{"formula": "RuO4 adsorbed on Al-terminated RuAl(100) precovered with 16.7 H per nm²", "case": "1.07 nm² cell", "xc": "r2SCAN+rVV10//rev-vdW-DF2", "remark": "the same calculation in rev-vdW-DF2 missed its lab check on clean surfaces; the surface itself rearranges; the layer rearranges into a higher form than its reference, and a lower one may exist", "ΔE_ads (negative for stable adsorption) [eV]": -8.40, "adsorption energy difference from the bare surface (positive if weaker) [eV]": -0.12}
{"formula": "SiH2Cl2 adsorbed on Si-terminated CoSi2(111) precovered with 5.4 Co per nm²", "case": "1.12 nm² cell", "xc": "optB88-vdW//rev-vdW-DF2", "remark": "the same calculation in rev-vdW-DF2 missed its lab check on clean surfaces; an adsorbed state may be short-lived; it may split as it lands", "ΔE_ads (negative for stable adsorption) [eV]": -2.27}
{"formula": "AlH(CH3)2 on η2-CuAl(001), Al/Cu termination, axes chosen so that b < c < a", "xc": "rev-vdW-DF2", "remark": "this method missed its lab check", "ΔE_ads (negative for stable adsorption) [eV]": -1.75, "formation energy (reference species: Al(s), CH4(g), H2(g)) [eV]": 0.04}
{"formula": "BF3 on fluorinated monoclinic ZrO2(-111) with 18.0 F/nm²", "case": "coverage 0.75 per nm², intact", "xc": "ωB97M-V//r2SCAN+rVV10", "remark": "not checked against measurements; the surface is metastable, as it has a lower form; a bond of the surface opens", "binding energy to the surface (negative if bound) [eV]": -0.63}
{"formula": "HCOOH adsorbed on GaN(0001), with OH on three in four of the top Ga atoms and H2O on the rest", "case": "coverage 0.95 per nm², intact", "xc": "HSE06-D3//r2SCAN+rVV10", "remark": "not checked against measurements; the slab has an unscreened polarization field; the surface is metastable, as it has a lower form", "binding energy to the surface (negative if bound) [eV]": -0.80}
{"formula": "NH3 adsorbed on the Al-terminated Ni2Al3(10-11) surface", "xc": "RPBE//rev-vdW-DF2", "remark": "the same calculation in rev-vdW-DF2 missed its lab check", "ΔE_ads (negative for stable adsorption) [eV]": -0.77}
{"formula": "Ru(acac)3 adsorbed on Ru(0001) precovered with 3.1 C2H5 per nm²", "case": "1.59 nm² cell, acac: acetylacetonate", "xc": "optB88-vdW//rev-vdW-DF2", "remark": "the same calculation in rev-vdW-DF2 missed its lab check on clean surfaces", "ΔE_ads (negative for stable adsorption) [eV]": -2.88, "adsorption energy difference from the bare surface (positive if weaker) [eV]": 0.20}
{"formula": "adsorbed N2H4 on a bare monoclinic HfO2 (001) surface", "case": "coverage 0.95 per nm², intact", "xc": "rev-vdW-DF2//r2SCAN+rVV10", "remark": "the surface is metastable, as it has a lower form", "binding energy to the surface (negative if bound) [eV]": -1.87}
{"formula": "TaCl5 adsorbed on Si(111), with one Cl on each top Si atom", "case": "coverage 0.87 per nm², intact", "xc": "rev-vdW-DF2//r2SCAN+rVV10", "remark": "not checked against measurements", "binding energy to the surface (negative if bound) [eV]": -0.32}
{"formula": "Hacac adsorbed on Ni/Si-terminated NiSi(010) (axes b < a < c)", "case": "Hacac: acetylacetone (enol)", "xc": "rev-vdW-DF2", "remark": "this method missed its lab check", "ΔE_ads (negative for stable adsorption) [eV]": -2.26, "energy of formation from CH4(g), H2O(g) and H2(g) [eV]": 3.04}
{"formula": "Sc(acac)3 adsorbed on Al/Sc-terminated Al3Sc(111) precovered with 10.3 Sc per nm²", "case": "2.03 nm² cell, acac: acetylacetonate", "xc": "optB88-vdW//rev-vdW-DF2", "remark": "the same calculation in rev-vdW-DF2 missed its lab check on clean surfaces; the surface itself rearranges; it may split as it lands", "ΔE_ads (negative for stable adsorption) [eV]": -11.99}
{"formula": "CH3CH2I adsorbed on Ir(111) with a precoverage of 7.8 CO nm⁻²", "case": "1.03 nm² cell", "xc": "optB88-vdW//rev-vdW-DF2", "remark": "the same calculation in rev-vdW-DF2 missed its lab check on clean surfaces; the layer rearranges into a higher form than its reference, and a lower one may exist", "ΔE_ads (negative for stable adsorption) [eV]": -0.83, "adsorption energy difference from the bare surface (positive if weaker) [eV]": 0.30}